Calculated properties

PtAl2 (space group Fm-3m), fluorite-type structure, in shear on (111) along [11-2], other stresses relaxed | DFT-r2SCAN (remark: past the first instability in r2SCAN) | strain normal to the shear plane at 35% shear strain: -13.9 %